{"formula": "hexagonal MnScGe", "sg": "P-62m, No. 189", "xc": "GGA-PBEsol", "magnetic moment [μB per atom]": 0.7}
{"formula": "orthorhombic NiSeO3", "sg": "Pnma, No. 62", "xc": "r2SCAN meta-GGA", "remark": "not the ground state", "magnetic moment [μB per atom]": 0.4}
{"formula": "tetragonal Co2PrSi2(100)", "sg": "I4/mmm, No. 139", "case": "slab thickness = 5.8 Å", "xc": "GGA-PBEsol", "remark": "doubtful", "magnetic moment [μB per atom]": 0.4}
{"formula": "HfVO4", "sg": "P21/c", "case": "(001) surface, 9.7 Å film", "xc": "HSE06 hybrid DFT", "magnetic moment [μB per atom]": 0.2}
{"formula": "tetragonal Cu3Ni4", "sg": "I4/mmm, No. 139", "xc": "GGA-PBEsol", "magnetic moment [μB per atom]": 0.2}
{"formula": "Ti2CrTe4", "case": "(110)-oriented slab, ~7 Å thick, indexed on the ordered crystal's axes, outermost Te replaced by S", "xc": "HSE06 hybrid DFT", "remark": "doubtful", "magnetic moment [μB per atom]": 0.6}
{"formula": "orthorhombic Pb3CuMn2Sc3", "sg": "Amm2, No. 38", "xc": "GGA-PBEsol", "magnetic moment [μB per atom]": 0.7}
{"formula": "V2Pd", "sg": "P4/nmm", "case": "(100) surface, 5.9 Å film", "xc": "DFT-LDA", "magnetic moment [μB per atom]": 0.6}
{"formula": "tetragonal CoFe3(100)", "sg": "P4/nmm, No. 129", "case": "slab thickness = 7.0 Å", "xc": "r2SCAN meta-GGA", "magnetic moment [μB per atom]": 2.6}
{"formula": "tetragonal FeNb5", "sg": "P4/mmm, No. 123", "xc": "MS0", "remark": "doubtful", "magnetic moment [μB per atom]": 0.1}
{"formula": "orthorhombic SnPtCoU2", "sg": "Pmc2_1, No. 26", "xc": "r²SCAN+SOC", "remark": "doubtful", "magnetic moment [μB per atom]": 0.2}
{"formula": "tetragonal MoSrF6", "sg": "I4/m, No. 87", "xc": "r2SCAN meta-GGA", "magnetic moment [μB per atom]": 0.2}
{"formula": "cubic CoMnNbHf(110)", "sg": "F-43m, No. 216", "case": "slab thickness = 4.3 Å", "xc": "HSE06 hybrid DFT", "magnetic moment [μB per atom]": 0.7}
{"formula": "tetragonal Pd2Ti3", "sg": "P4/mmm, No. 123", "xc": "GGA-PBEsol", "magnetic moment [μB per atom]": 0.0}
{"formula": "triclinic WCuO4(110)", "case": "slab thickness = 6.9 Å", "xc": "HISS", "remark": "not the ground state", "magnetic moment [μB per atom]": 0.2}
{"formula": "cubic Co6Ti2B(111)", "sg": "Fm-3m, No. 225", "case": "slab thickness = 12.5 Å", "xc": "r2SCAN meta-GGA", "remark": "doubtful", "magnetic moment [μB per atom]": 0.4}
{"formula": "tetragonal Fe3Ta2La(110)", "sg": "P4/mmm, No. 123", "case": "slab thickness = 6.4 Å", "xc": "GGA-PBEsol", "magnetic moment [μB per atom]": 0.4}
{"formula": "tetragonal Ru5CrSi4", "sg": "P4/mmm, No. 123", "xc": "HSE06 hybrid DFT", "remark": "not the ground state", "magnetic moment [μB per atom]": 0.3}
{"formula": "trigonal CuSrO6I", "sg": "P312, No. 149", "xc": "r2SCAN meta-GGA", "magnetic moment [μB per atom]": 0.2}
{"formula": "monoclinic Ni5Pd2Pt2(100)", "sg": "C2/m, No. 12", "case": "slab thickness = 15.6 Å", "xc": "N12", "magnetic moment [μB per atom]": 0.5}
{"formula": "rhombohedral MoCu2Cl6", "sg": "R3, No. 146", "case": "free-standing 2D crystal, 2-layer", "xc": "HSE06+D3(BJ)", "magnetic moment [μB per atom]": 0.2}
{"formula": "tetragonal GaCoGe", "sg": "P4/nmm, No. 129", "xc": "GGA-PBEsol", "magnetic moment [μB per atom]": 0.2}
{"formula": "trigonal MnSbTe", "sg": "P3m1, No. 156", "case": "free-standing 2D crystal, 2-layer", "xc": "HISS", "magnetic moment [μB per atom]": 1.0}
{"formula": "cubic CoRuMnV", "sg": "F-43m, No. 216", "xc": "TM", "magnetic moment [μB per atom]": 1.2}
{"formula": "FeCo4PdPt5Cu", "sg": "Pm", "xc": "r²SCAN+rVV10", "magnetic moment [μB per atom]": 1.1}
{"formula": "fluorite NpO2(311)", "case": "slab thickness = 8.0 Å", "xc": "PBEsol+SOC", "magnetic moment [μB per atom]": 0.9}
{"formula": "tetragonal CoRh2Sb(100)", "sg": "I4/mmm, No. 139", "case": "slab thickness = 3.9 Å", "xc": "DFT-LDA", "magnetic moment [μB per atom]": 0.6}
{"formula": "Heusler AlTiZr2(110)", "case": "slab thickness = 4.8 Å", "xc": "HSEsol", "magnetic moment [μB per atom]": 1.0}
{"formula": "Co3Pd3Ni", "sg": "R3m", "case": "(11-20) surface, 3.9 Å film", "xc": "r2SCAN meta-GGA", "magnetic moment [μB per atom]": 1.2}
{"formula": "orthorhombic GdF3(010)", "sg": "Pnma, No. 62", "case": "slab thickness = 7.0 Å", "xc": "GGA-PBEsol", "magnetic moment [μB per atom]": 1.8}
{"formula": "orthorhombic EuI2", "sg": "Pnma, No. 62", "xc": "GGA-PBEsol", "magnetic moment [μB per atom]": 2.3}
{"formula": "orthorhombic CoFeGe4", "sg": "Cmmm, No. 65", "xc": "vdW-DF2", "magnetic moment [μB per atom]": 0.1}